| crystal | space group | functional | shear modulus G [GPa] | tensile modulus [GPa] |
|---|---|---|---|---|
| orthorhombic InSmS3 | Pmc21 | r2SCAN | 32 | 83 |